Computed values

Formula & Symmetry & Case & Method & Remark & Result \\
\hline
GaNa$_2$KH$_6$ & Fm$\bar{3}$m & - & BLYP & - & calculated band-gap energy 1.17 eV \\
Ta$_2$Hf$_2$C$_3$ & R3m & neutral Ta-on-Hf antisite defect (3-fold site), 28-site supercell & MVS & doubtful: the average over energy may be far from the value at the Fermi level itself, and can even change the other way & density of states within about 0.4 eV of the Fermi energy 0.344 states/eV per atom \\
Ga$_2$AgAsSe$_2$ & I$\bar{4}$m2 & - & vdW-DF3-opt2 & doubtful: it includes the strain energy of another functional's geometry & heat of formation -0.34 eV/atom \\
SrAgIn & P-62m & (10-10) surface, 20.2 Å film & GGA-PBEsol & - & surface energy γ 0.76 J m⁻² \\
full-Heusler SnPd$_2$Sc & - & Ti on the Sc site, 1/8 substitution & GGA-PBEsol & - & ΔE$_{sub}$ 0.99 eV \\
Ag$_3$CaSr$_2$ & P$\bar{3}$m1 & (10$\bar{1}$0) slab, 4.6 Å thick film & r²SCAN & - & WF 2.46 eV \\
Cu$_7$Ni$_5$ & P3m1 & - & LDA & doubtful: it includes the strain energy of another functional's geometry & heat of formation 0.02 eV/atom \\
RhIr$_2$ & P4/mmm & (1 1 0) slab, 7.6 Å thick film & rev-vdW-DF2 & - & density of states within about 0.2 eV of the Fermi energy 1.559 states/eV per atom \\